Calculated properties

Calculations on a single N-for-O substitution in an amorphous oxide with cation composition In:Ga:Zn = 1:3:2 (O site with bonds to Ga (1.86, 1.89 Å) and In (2.19 Å) before defect formation, ε_F at the CBM, μ = ½E(N2) and ½E(O2)) with r2SCAN meta-GGA (remark: a learned potential made the glass; not checked against measurements, and a related check on crystals missed; a single hole may be bound too weakly; one site in one model) yield a formation energy in charge state 0 of 5.00 eV.
Calculations on In at the Si position in zinc blende Ge0.5Si0.5 (ordered cell, defect charge -1, scattering by free carriers not included) with r2SCAN + T-matrix and Boltzmann transport (remark: this method missed its lab check on dopants that give free carriers; the real, disordered material conducts heat much less well) yield a κ_ph (T = 300 K, n_def = 1 × 10¹⁷ cm⁻³) of 127 W/m-K, a lattice component of the thermal conductivity at room temperature with 1 × 10¹⁸ defects per cm³ of 119 W/m-K, a lattice thermal conductivity at room temperature for a defect concentration of 1 × 10¹⁹ cm⁻³ of 90.4 W/m-K, a phonon thermal conductivity at room temperature and a defect density of 1 × 10²⁰ cm⁻³ of 47.2 W/m-K and a κ_L at room temperature with 1 × 10²¹ defects/cm³ of 18.4 W/m-K.